{"compound": "bare RuAl(110) surface", "system": "C atom (in C12H13Ru; bonded to 2 C and Ru, and to Ru of the surface) of reacted (benzene)(1,3-cyclohexadiene)ruthenium (split into C12H13Ru (on Al and Ru) and H (on Ru)), adsorption density 1.00 nm⁻²", "method": "PBEsol ΔSCF on r2SCAN+rVV10 geometries", "remark": "not checked against measurements; other products may be lower", "core-level C 1s binding-energy shift (relative to C bonded to H, 2 C and Ru in gaseous Ru(C6H6)(chd), 1.42, 1.43 and 2.13 Å from its heavy neighbours, after adding the adsorbate-free surface's work function) [eV]": -0.68}
{"compound": "amorphous SiO2 surface with Si-CH3 species at an areal density of 4.1 nm⁻²", "system": "Cl atom (bonded to Si of the surface) of reacted atomic Cl (bonded to the surface, from which CH3 came loose), adsorption density 0.69 nm⁻²", "method": "r2SCAN ΔSCF on r2SCAN+rVV10 geometries", "remark": "its lab check passed, but had no case like this; one small patch, and a learned potential made the glass; other products may be lower", "EB(Cl 2p3/2) (adsorbate-free surface E_vac = 0, calibrated to one experimental line) [eV]": 204.97}
{"compound": "amorphous gallium zinc oxide (2:1 Ga:Zn) with one O replaced by N", "system": "in place of an O atom that had two Ga neighbors at 1.84 and 1.88 Å and one Zn neighbor at 1.96 Å", "method": "DD-PBE0", "remark": "a learned potential made the glass; not checked against measurements, and a related check on crystals missed; a single hole may be bound too weakly; one site in one model", "(0/1+) charge transition level below the CBM [eV]": 2.14, "(1-/0) charge transition level below the CBM [eV]": 2.25, "(0/1+) charge transition level above the VBM [eV]": 2.10, "(1-/0) charge transition level above the VBM [eV]": 1.98}
{"compound": "β-Si3N4", "space_group": "P63/m", "system": "Ga on Si's site, charge -1, no free-carrier scattering, 1e20 defects/cm³, averaged over directions", "method": "r2SCAN + T-matrix and Boltzmann transport", "remark": "this method missed its lab check on dopants that give free carriers; the defect's scattering is probably a little low; this method makes the pure crystal's conductivity far too high", "lattice thermal conductivity at 300 K with defect scattering from force-constant changes only [W/(m·K)]": 143}
{"compound": "Si-I", "system": "Au–F defect pair (Au(Si)–F(i)), charge +1, spin 1/2, about Cs symmetry, nucleus: Si with 3 Si at 2.34 Å and 1 Au at 2.46 Å, with the most spin", "method": "r2SCAN on HSE06 geometries", "remark": "the isotropic part lacks core polarization", "A_iso(²⁹Si) [MHz]": -103, "²⁹Si anisotropic hyperfine parameter b (with A∥ = a + 2b) [MHz]": -35.5}
{"compound": "hydroxylated monoclinic HfO2 (-111) facet with 2.3 terminal OH and 2.3 μ-OH groups per nm²", "system": "surface O atom (bonded to Hf, and to Hf of the adsorbate; accepting an H bond from O; level with the adsorbate-free surface's top heavy atom) beside the adsorbed product of the step O-Hf(C5H5)(NMe2)2* + H2O → O-Hf(C5H5)(NMe2)(OH)* + HNMe2 (earlier: HfCp(NMe2)3 binds at O-H and loses NMe2 as HNMe2), adsorption density 0.76 nm⁻²", "method": "r2SCAN+rVV10", "remark": "the product may have lower forms", "internuclear distance of the oxygen-hafnium bond [angstrom]": 2.03, "O(surface)-Hf(adsorbate) bond distance [angstrom]": 1.93, "H···A hydrogen-bond length (accepted from O) [angstrom]": 1.81}
{"compound": "aqueous cleavage of the Ga-O bond of Ga(OH)2(H2O)-OSi(OH)3 (a cluster model of a silicate of Ga) by acid hydrolysis with H3O⁺", "system": "microsolvated by 3 additional H2O, c(etchant) = 1 mol/L, bond hydrolysis", "method": "ωB97M-V/C-PCM//B3LYP-D4", "remark": "this method missed its lab check; the change with temperature is unreliable; the metal has fewer neighbors than in many solids, so may react far more easily than its film; the metal may hold too few waters; ωB97M-V's barriers on metals are below measured ones; forms with a further bridge, which can be much lower, were left out", "lg(k/s⁻¹) per bond from Eyring theory at 80 °C and c(etchant) = 1 mol/L": 8.6, "lg(k/s⁻¹) per bond from Eyring theory at 160 °C and c(etchant) = 1 mol/L": 7.1}
{"compound": "a-In-Zn-O (cation ratio In:Zn = 1:1)", "system": "O atom (bonded to 4 Zn; 3.46 Å from the defect) at an O vacancy (charge 0; the missing O was bonded to 3 In and 1 Zn; nearest metals Zn at 1.8 Å, In at 2.0 Å, In at 2.5 Å, In at 2.7 Å and Zn at 2.8 Å)", "method": "r2SCAN meta-GGA", "remark": "such values missed their lab check; a learned potential made the glass", "¹⁷O quadrupole coupling constant (C_Q) [MHz]": 2.66, "ηQ": 0.85}
{"compound": "splitting of chemisorbed Co(CO) into a cobalt adatom and adsorbed CO on Co(0001)", "method": "optB88-vdW//rev-vdW-DF2", "remark": "the same calculation in rev-vdW-DF2 missed its lab check", "forward barrier Ea,fwd, referenced to the adsorbed reactant [eV]": 0.05}
{"compound": "the reaction Rh(CO)4* → Rh(CO)3* + CO* on Rh(111) precovered with 4.0 O per nm²", "system": "1.01 nm² cell", "method": "harmonic transition-state theory on r2SCAN+rVV10//rev-vdW-DF2", "remark": "the same calculation in rev-vdW-DF2 missed its lab check on clean surfaces' barriers; a ligand is bound by another atom than usual; the layer rearranges into a higher form than its reference, and a lower one may exist; the search may have missed a lower arrangement of the layer; the slab's lower magnetic state isn't used", "log10 k_fwd (s⁻¹) at 200 °C": 11.0, "log10 k_fwd (s⁻¹) at 300 °C": 11.3, "log10 k_fwd (s⁻¹) at 400 °C": 11.6}
{"compound": "gas-phase reaction Ge(OiPr)2 → GeH(OiPr) + Me2CO", "method": "transition-state theory on ωB97M-V//PBE0-D3(BJ)", "remark": "not checked against measurements; the saddle lies below the separated products", "log10[k∞(200 °C)/s⁻¹]": -1.6, "log10[k∞(300 °C)/s⁻¹]": 1.0, "log10[k∞(400 °C)/s⁻¹]": 2.9}
{"compound": "defect complex V_O + 2 H near the heterointerface of an amorphous SiO2 film on amorphous InGaZnO4", "system": "within non-crystalline SiO2, 5.6 Å from interface no. 1", "method": "r2SCAN meta-GGA", "remark": "one site in one model; a metastable level in HSE06; the passivant doesn't stay bonded at the defect; the same calculation in HSE06 missed its lab check", "ε(+3/+2) − E_VBM, a-InGaZnO4 [eV]": 0.07}
{"compound": "HfN", "space_group": "Fm-3m", "system": "Al migration by the vacancy mechanism, on Hf's site, paired with a vacancy of Hf", "method": "r2SCAN meta-GGA", "remark": "not checked against measurements; activation energies built on it missed their lab check", "barrier to long-range 3D migration [eV]": 4.32, "peak energy of the highest impurity–vacancy exchange step, measured from the most strongly bound impurity–vacancy pair [eV]": 1.98}
{"compound": "silyl-transfer reaction MoOCl4 + SiH2Cl2 → MoO(SiHCl2)Cl3 + HCl in the gas phase", "method": "transition-state theory with Eckart tunneling on CCSD(T)//ωB97X-D3(BJ) (ωB97X-V for some structures)", "remark": "not checked against measurements; its basis overbinds saddles with such heavy atoms, so the barrier is probably too low", "log10 rate constant (cm3 molecule-1 s-1, 100 °C, high-P limit)": -32.1, "log10 rate constant (cm3 molecule-1 s-1, 200 °C, high-P limit)": -28.4, "log10 rate constant (cm3 molecule-1 s-1, 300 °C, high-P limit)": -25.9, "log10 rate constant (cm3 molecule-1 s-1, 400 °C, high-P limit)": -24.1}
{"compound": "zinc blende Si0.5Ge0.5", "space_group": "F-43m", "system": "H–O defect pair (H(i)–O(i)), an ordered alloy, charge +1, C1 symmetry, local vibrational mode: the highest of 5 found about its light atoms, mainly a stretch of O-H", "method": "r2SCAN meta-GGA", "remark": "further local modes may be missing", "anharmonic fundamental frequency in the independent-mode approximation [1/cm]": 3136, "anharmonic first-overtone frequency [1/cm]": 5948, "anharmonic fundamental ν01 after H → D isotopic substitution [1/cm]": 2342, "anharmonic isotopic frequency ratio ν_H/νD": 1.339, "relative frequency shift due to anharmonicity Δν_anh/ν_harm [%]": -8.2}
{"compound": "yttrium-doped Hf0.5Zr0.5O2 in the polar Pca2_1 phase, Y on 6.25% of cation sites with compensating V_O on 1.56% of O sites", "system": "in-plane cell vectors of the polar phase's (111) plane scaled by -1% biaxial strain, own orientation of lowest energy, one special quasi-random Hf15Zr15Y2O63 cell", "method": "r2SCAN+rVV10", "effective number of nearest neighbors of O": 3.4, "d_mean(O), bond length [angstrom]": 2.134}
{"compound": "amorphous gallium zinc oxide (1:5 Ga:Zn) with one O replaced by F", "system": "parent site O, CN = 4: Ga 1.87 Å, Zn 2.02 Å, Zn 2.03 Å, Zn 2.12 Å, Fermi level: CBM, references: ½F2, ½O2", "method": "r2SCAN meta-GGA", "remark": "a learned potential made the glass; not checked against measurements; one site in one model", "formation energy in charge state +1 [eV]": -0.69}
{"compound": "fluorinated wurtzite ZnO (10-10) surface with an F coverage of 11.9 nm⁻²", "system": "reaction Zn(CO)2* + 2 F* → Zn vacancy + ZnF2(CO)2(g) at a top Zn atom (originally bonded to 4 F and 1 O), simulation cell with a 1.34 nm² cross-section parallel to the surface", "method": "RPBE//r2SCAN+rVV10", "remark": "not checked against measurements; a state may be metastable; the surface is metastable, as it has a lower form", "desorption energy of the volatile etch product [eV]": 0.72}
{"compound": "the gas-phase dissociative ionization e⁻ + AlCl2Br → AlCl2⁺ + Br + 2 e⁻", "method": "B2GP-PLYP-D3(BJ)//ωB97X-D3(BJ)", "remark": "not checked against measurements", "minimum energy thermochemically required for the reaction at 0 K [eV]": 12.01}
{"compound": "BP", "space_group": "F-43m", "system": "90° Shockley partial, Burgers vector 1/6⟨112⟩, line along ⟨110⟩, glide plane (111), core structure: glide set, with the double-period reconstruction, dipole array with cores 16 Å apart", "method": "HSE06 on r2SCAN geometries", "remark": "not checked against measurements", "total energy per unit length of dislocation line, E_core + Eel + ESF, B/P core average [eV/Å]": 1.082}
{"compound": "gas-phase reaction Nb(NMe2)5 + NH3 → Nb(NH2)(NMe2)4 + HNMe2", "method": "PBE0-D3(BJ)", "remark": "not checked against measurements", "enthalpy of reaction at 298 K [kJ/mol]": -1.7, "ΔS(298 K, 1 bar) for the reaction [J/(mol K)]": 42}
{"compound": "the gas-phase abstraction Ni(tmeda)Cl2 + CH3 → Ni(CH3N(CH2)CH2CH2N(CH3)CH3)Cl2 + CH4", "system": "tmeda: tetramethylethylenediamine", "method": "r2SCAN-D4//ωB97X-D3(BJ)", "remark": "the same calculation in ωB97M-V missed its lab check on transition metals' reaction enthalpies; spin-contaminated", "ΔH_rxn at 298 K [kJ/mol]": -112.2}
{"compound": "bixbyite In2O3", "space_group": "Ia-3", "system": "Mg–vacancy defect pair (Mg(In)–V(In)), charge 0, spin 1, on the In site with 6 O at a mean 2.18 Å and the In site with 6 O at a mean 2.19 Å, about C1 symmetry, nucleus: In with 5 O at 2.09 to 2.16 Å, 3.71 Å from the atom with the most spin", "method": "PBEsol on HSE06 geometries", "remark": "the isotropic part lacks core polarization", "isotropic part of the ¹¹⁵In hyperfine interaction [MHz]": -5.39, "anisotropic ¹¹⁵In hyperfine interaction constant b (A∥ = a + 2b) [MHz]": 0.94}
{"compound": "K + Cr system (two neutral atoms in free space)", "system": "lowest electronic state found, relative to the separated-atom limit", "method": "scalar-relativistic Hartree-Fock", "remark": "not checked against measurements", "interatomic potential energy U(r) at r = 1.8 Å [eV]": 5.761, "interatomic potential energy U(r) at r = 2 Å [eV]": 3.371, "interatomic potential energy U(r) at r = 2.2 Å [eV]": 2.082, "interatomic potential energy U(r) at r = 2.4 Å [eV]": 1.308, "interatomic potential energy U(r) at r = 2.6 Å [eV]": 0.806, "interatomic potential energy U(r) at r = 2.8 Å [eV]": 0.473}
{"compound": "amorphous Al2O3 with 7.2 OH per nm²", "system": "bis(cyclopentadienyl)dihydridomolybdenum adsorbed on a full inhibitor layer of acetic acid (bound by AcOH + OH* → C2H3O2* + H2O; 5.4 per nm²), less one molecule per cell,, 1.11 nm² cell", "method": "transition-state theory on ωB97M-V//r2SCAN+rVV10", "remark": "not checked against measurements; one patch of a glass that a learned potential made; the reference layer relaxed to a lower form; the slab has a lower form; with estimated vibrations", "Arrhenius activation energy for molecular desorption (250 °C) [eV]": 0.82, "decadic logarithm of the molecular desorption rate constant in s⁻¹ at 150 °C": 7.3, "decadic logarithm of the molecular desorption rate constant in s⁻¹ at 250 °C": 9.2, "decadic logarithm of the molecular desorption rate constant in s⁻¹ at 350 °C": 10.4}
{"compound": "amorphous InGaZnO4", "system": "In atom (bonded to 6 O; 3.48 Å from the defect) at interstitial H (charge +1; as a hydroxyl; nearest metals In at 2.4 Å, Zn at 2.5 Å, Zn at 2.6 Å, In at 2.6 Å and Ga at 2.7 Å)", "method": "HSE06 on r2SCAN geometries", "remark": "such values missed their lab check, which had only other elements; a learned potential made the glass", "¹¹⁵In quadrupolar coupling constant C_Q [MHz]": 205}
{"compound": "the gas-phase abstraction Ir(EtCp)(cod) + CH3 → Ir(cyclo[CH2CH2CHCHCH2CHCHCH])(EtCp) + CH4", "system": "cod: 1,5-cyclooctadiene", "method": "ωB97M-V//ωB97X-D3(BJ)", "remark": "this method missed its lab check on transition metals' reaction enthalpies", "ΔH_rxn at 298 K [kJ/mol]": -54.7, "ΔrG(100 °C, 1 bar) [kJ/mol]": -55.0, "ΔrG(200 °C, 1 bar) [kJ/mol]": -55.2, "ΔrG(300 °C, 1 bar) [kJ/mol]": -55.3, "ΔrG(400 °C, 1 bar) [kJ/mol]": -55.3}
{"compound": "MoSi2", "space_group": "I4/mmm", "system": "C11b phase, tensile loading in the [001] direction at a fixed hydrostatic pressure of −2 GPa, remaining stresses relaxed, stress and strain measured from the hydrostatically loaded crystal", "method": "DFT (PBEsol)", "remark": "past the first instability in r2SCAN", "σ_true (tension, ε = 10%) [GPa]": 29.2, "σ_true (tension, ε = 12.5%) [GPa]": 32.2, "σ_true (tension, ε = 15%) [GPa]": 34.0, "σ_true (tension, ε = 17.5%) [GPa]": 34.7, "σ_true (tension, ε = 20%) [GPa]": 34.4, "σ_true (tension, ε = 22.5%) [GPa]": 33.5}
{"compound": "aqueous [AlCl2(OH)(H2O)3]", "system": "octahedral, singlet", "method": "ωB97M-V/SMD//B3LYP-D4 with no outer waters", "smallest WBI between Al and a bonded Cl atom": 0.61, "maximum Al–Cl bond order (Wiberg)": 0.63, "Wiberg bond order of the Al–hydroxide bond": 0.55, "lowest Al–OH2 Wiberg bond index": 0.29, "max. WBI(Al–OH2)": 0.31}
{"compound": "a-Ga-Zn-O (cation ratio Ga:Zn = 5:1)", "system": "O atom (neighbours Ga at 1.82 Å (which has 5 O), Zn at 1.89 Å (4 O), Zn at 1.99 Å (3 O); 2.48 Å from the defect) at an O vacancy (charge 0; the missing O was bonded to 2 Ga and 2 Zn; nearest metals Zn at 1.6 Å, Ga at 1.6 Å, Zn at 2.2 Å, Ga at 2.3 Å and Ga at 3.2 Å)", "method": "r2SCAN ΔSCF", "remark": "not checked against measurements; a learned potential made the glass", "O 1s binding energy relative to the average for oxygen in the defect-free film [eV]": -1.35}
{"compound": "borophosphosilicate glass with three B and two P to 14 Si (modelled as Si28B6P4O75)", "system": "one CO2 molecule", "method": "r2SCAN+rVV10", "remark": "not checked against measurements; the glass is a bond-switching model", "energy of solution at the energetically preferred site (w.r.t. the free gas, negative means bound, median of 5 model cells) [eV]": -0.48, "dissolution energy at the most favorable site including zero-point energy (referenced to the free gas, negative for binding, median across 5 cells) [eV]": -0.46}
{"compound": "gaseous AlHEt2⁻", "system": "doublet, anion of: diethylhydridoaluminium", "method": "ωB97X-D3(BJ)", "remark": "the ion is at best metastable", "central atom–ligand distance d(Al–H) [angstrom]": 1.646, "central atom–ligand distance d(Al–C) [angstrom]": 2.020, "θ(C–Al–C) [°]": 110, "minimum C-Al-H angle [°]": 110, "largest carbon–aluminum–hydrogen bond angle [°]": 111}